Computed values

Within r2SCAN+rVV10//rev-vdW-DF2, CHCHCHO on Cu(111) (remark: the same calculation in rev-vdW-DF2 missed its lab check) is found to have a formation energy w.r.t. CH4(g) + H2O(g) + H2(g) of 4.74 eV. a substitutional H on an O site in amorphous gallium zinc oxide (Ga/Zn = 1/5) (site-averaged, N = 6, first shell 1 Ga + 3 Zn, E_C − E_F = 0, w.r.t. ½O2 and ½H2) was studied in hybrid DFT (HSE06) (remark: a learned potential made the glass; not checked against measurements), where its energy of formation for charge state +1 equals 3.19 eV. Within HSE06 (relaxed in HSE06), a single F-for-O substitution in an amorphous oxide with cation composition In:Ga:Zn = 2:1:1 (O site originally coordinated by Ga (1.79 Å), Zn (1.93 Å) and In (2.08 Å), E_F at the CBM, referenced to ½F2 and ½O2) (remark: a learned potential made the glass; not checked against measurements; one site in one model) is found to have an energy of formation for charge state +1 of -0.99 eV and an energy of formation for charge state -1 of 1.53 eV. SiH3(ads) on Br-precovered Mo(110) with an Br areal density of 6.2 × 10^14 cm⁻² (1.12 nm² surface supercell) was studied in rev-vdW-DF2 (remark: this method missed its lab check on clean surfaces; an adsorbed state may be short-lived), where its formation energy relative to SiH4(g) and H2(g) equals -1.44 eV and its E_ads − E_ads(clean surface), positive if weaker equals 0.68 eV. Cl_O in a-In2O3 (O site with In nearest neighbors at 2.06, 2.13, 2.21 and 2.44 Å before doping, E_C − E_F = 0, energies referred to ½Cl2 and ½O2) was studied in HSE06 (relaxed in HSE06) (remark: a learned potential made the glass; not checked against measurements; one site in one model), where its energy of formation for charge state +1 equals 1.49 eV. CH2CC on Ir(211) was studied in rev-vdW-DF2 (remark: this method missed its lab check), where its formation energy relative to CH4(g) and H2(g) equals 2.34 eV. atomic O adsorbed on Si-terminated C49-TiSi2(021) (axes a < c < b) was studied in optB88-vdW//rev-vdW-DF2 (remark: the same calculation in rev-vdW-DF2 missed its lab check), where its formation energy relative to H2O(g) and H2(g) equals -1.45 eV. CH3NCCH adsorbed on Al/Co-terminated CoAl(110) was studied in rev-vdW-DF2 (remark: this method missed its lab check), where its formation energy w.r.t. CH4(g) + NH3(g) + H2(g) equals 3.27 eV. the Cl-for-O substitution in amorphous In-Zn oxide with 5 In to every 1 Zn (O site, original bond lengths 1.93 Å (Zn), 2.10 Å (In), 2.14 Å (In), Fermi energy at the CBM, relative to ½Cl2 and ½O2) was studied in HSE06 (relaxed in HSE06) (remark: a learned potential made the glass; not checked against measurements; one site in one model; includes a lasting rearrangement of the glass), where its energy of formation for charge state -1 equals 3.24 eV. Within optB88-vdW//rev-vdW-DF2, CH2CNCH2 adsorbed on Al-terminated theta-CuAl2(001) (remark: the same calculation in rev-vdW-DF2 missed its lab check; the surface itself rearranges) is found to have a formation energy w.r.t. CH4(g) + NH3(g) + H2(g) of 2.52 eV. Sc(C2H4)I2/Al3Sc(111) with mixed Al/Sc termination was studied in RPBE//rev-vdW-DF2 (remark: the same calculation in rev-vdW-DF2 missed its lab check), where its energy of formation from Sc(s), CH4(g), HI(g) and H2(g) equals -2.13 eV. interstitial O2 in an amorphous In–Ga–Zn oxide with atomic ratio In:Ga:Zn = 1:2:1 (vs. gas-phase O2, Fermi level set to the CB edge, site by a void, relaxed structure for q = 0: triplet O2, zero metal coordination on each O) was studied in DD-PBE0 (remark: a learned potential made the glass; not checked against measurements, and a related check on crystals missed; without dispersion; one site in one model), where its energy of formation for charge state 0 equals 0.63 eV, its energy of formation for charge state -1 equals -0.54 eV and its energy of formation for charge state -2 equals -1.23 eV. Within rev-vdW-DF2, PF2 on Ru/Si-terminated RuSi(110) (CsCl prototype) (remark: this method missed its lab check) is found to have a formation energy w.r.t. HF(g) + PH3(g) + H2(g) of -2.14 eV. Within rev-vdW-DF2, adsorbed cyclo[CH2CH2CH2CH2CH] on the Ni-terminated δ-Ni2Si(100) surface (axes b < a < c) (remark: this method missed its lab check) is found to have a formation energy relative to CH4(g) and H2(g) of 3.28 eV. the nitrogen-on-oxygen substitutional defect in InGaZnO4 (amorphous, 3 K/ps cooling) (average over sites, Fermi energy at the conduction band bottom, with respect to ½N2 and ½O2) was studied in hybrid DFT (HSE06) (remark: a learned potential made the glass; not checked against measurements, and a related check on crystals missed), where its energy of formation for charge state +1 equals 5.62 eV and its energy of formation for charge state -1 equals 3.73 eV. Al(CH3)2ClF/RhAl(110) with mixed Al/Rh termination was studied in optB88-vdW//rev-vdW-DF2 (remark: the same calculation in rev-vdW-DF2 missed its lab check), where its formation energy relative to Al(s), CH4(g), HCl(g), HF(g) and H2(g) equals -3.09 eV. Hf(MeCp)(NH) adsorbed on Hf/N-terminated HfN(100) was studied in optB88-vdW//rev-vdW-DF2 (remark: the same calculation in rev-vdW-DF2 missed its lab check), where its energy of formation from Hf(s), CH4(g), NH3(g) and H2(g) equals 3.15 eV. Within r2SCAN+rVV10//rev-vdW-DF2, the Mo(OH)Cl4–MoSi2(110) adsorption system (tetragonal substrate, molybdenum/silicon surface termination) (remark: the same calculation in rev-vdW-DF2 missed its lab check) is found to have an energy of formation from Mo(s), HCl(g), H2O(g) and H2(g) of -6.39 eV. a single Cl-for-O substitution in an amorphous oxide with cation composition In:Ga:Zn = 1:1:4 (on a threefold O site with Zn (1.91, 1.92 Å) and In (2.08 Å) neighbors in the defect-free host, Fermi energy at the conduction band edge, with respect to ½Cl2 and ½O2) was studied in DD-PBE0 (remark: a learned potential made the glass; not checked against measurements; one site in one model; includes a lasting rearrangement of the glass), where its energy of formation for charge state -1 equals 1.74 eV. CH3CCH2/IrAl(110) with mixed Al/Ir termination was studied in r2SCAN+rVV10//rev-vdW-DF2 (remark: the same calculation in rev-vdW-DF2 missed its lab check), where its formation energy relative to CH4(g) and H2(g) equals 2.50 eV. CH3C(CH3)NCH surface species on a CoSi2(111) slab with silicon termination was studied in r2SCAN+rVV10//rev-vdW-DF2 (remark: the same calculation in rev-vdW-DF2 missed its lab check), where its formation energy w.r.t. CH4(g) + NH3(g) + H2(g) equals 3.94 eV. Within rev-vdW-DF2, SiCl2I adsorbed on Ni/Si-terminated NiSi(111) (remark: this method missed its lab check) is found to have a formation energy with HCl(g), SiH4(g), HI(g) and H2(g) as reference species of -3.65 eV. Al(C2H5)2Cp adsorbed on Al-terminated γ-TiAl(110) was studied in r2SCAN+rVV10//rev-vdW-DF2 (remark: the same calculation in rev-vdW-DF2 missed its lab check; some starts fell apart, so it may be short-lived; the slab's lower magnetic state isn't used), where its formation energy (against Al(C2H5)2Cp(g)) equals -1.31 eV and its reaction energy of formation from solid aluminum, gaseous CH4 and gaseous H2 equals 8.36 eV. Within DFT (r2SCAN), a near-interface O vacancy in SiO2/4H-SiC(11-20) (4.0 Å into the amorphous SiO2 from interface 2, at a site bonded to 2 Si, Fermi level at the VBM of 4H-SiC, against O2 molecules) (remark: one site in one model; not checked against measurements) is found to have a formation energy for a defect charge of 0 of 5.83 eV.